Simulation summary

With DFT-PBEsol, we obtain for a Na substitutional on Mg (NaMg) in orthorhombic Mg2GaSbN4 in Pmn21 (1 in 8) a net spin magnetic moment per cell of 1 μ_B and a largest atomic spin magnetic moment of 0.243 μ_B.

Calculations on orthorhombic HfNiGe2(100) surface in Pmn21 (5.8 Å film) with r2SCAN+rVV10 yield an average DOS within approximately ±0.2 eV of the Fermi level of 0.466 states/eV per atom.

Calculations on a neutral Ag-on-Sc antisite (AgSc) in monoclinic Sc2Ag2SnS6 in C2/m (33-atom cell, from the pure elements) with DFT (LDA) (remark: doubtful: it includes the strain energy of another functional's geometry) yield an energy of formation of 5.4 eV.

Calculations on alpha-NbPt3(100) surface (4.6 Å film) with DFT-HSE06 (remark: doubtful: it includes the strain energy of another functional's geometry) yield a surface energy σ of 2.0 J m-2.

Calculations on monoclinic Ca4AlGa3As4O4 in Cm with MACE-MPA-0+D3(BJ) (machine-learned potential) yield a bulk modulus of 70 GPa.

With MACE-MPA-0+D3(BJ) (machine-learned potential), we obtain for cubic BaSrSi(110) surface in F-43m (5.5 Å film) a surface energy σ of 0.6 J m-2.

With DFT-PBEsol, we obtain for tetragonal CaMg2Cu4(101) surface in I4/mcm (11.1 Å film) a work function φ of 3.7 eV.

Calculations on a neutral Cd-on-Zn antisite (CdZn) (site 3 of 3) in rhombohedral Cd3HgZn3S7 in R3m (42-atom cell, from the pure elements) with DFT-r2SCAN yield an energy of formation of 0.2 eV.

With PET-OMAD-S (machine-learned potential), we obtain for a neutral Pd vacancy (next to 2 Ca, 8 Pd and 2 Y) in CaYPd6 in P4/mmm (32-atom cell, from the pure elements) an energy of formation of 1.2 eV.

With BLYP, we obtain for the (10-10) surface of Y2Cu6Al in P-3m1 (13.9 Å film) (remark: doubtful) an average DOS within approximately ±0.2 eV of the Fermi level of 0.589 states/eV per atom.

Calculations on a Cu substitutional on Fe (CuFe) in tetragonal LaCrFeP2 in I-4m2 (1 in 5) with DFT-r2SCAN yield an average DOS within approximately ±0.4 eV of the Fermi level of 0.538 states/eV per atom, a spin polarization near the Fermi level of 5.42 %, a net spin magnetic moment per cell of 17.94 μ_B and a largest atomic spin magnetic moment of 2.250 μ_B.

With DFT-PBEsol, we obtain for Hf substituting for Zr in ZrPtGa in P-62c (1 in 12) a substitutional energy of 0.1 eV.